Simulation summary

We ran transition-state theory on r2SCAN+rVV10 (no better than guessing on published processes) on the initial uptake of Mo(CO)6 with no inhibitor on bare Mo(110) versus 4H-SiC(0001), with one OH on each top Si atom (precursor partial pressure 10 Pa) (remark: this method missed its lab check on sticking probabilities; first steps on ideal surfaces, not a film's selectivity; this approach missed its lab check on selectivity; uptake on Mo(110) may be too high) and found that its log₁₀(r(Mo(110))/r(hydroxylated SiC)), T = 150 °C is 17.3, its log₁₀(r(Mo(110))/r(hydroxylated SiC)), T = 250 °C is 14.7 and its log₁₀(r(Mo(110))/r(hydroxylated SiC)), T = 350 °C is 12.8.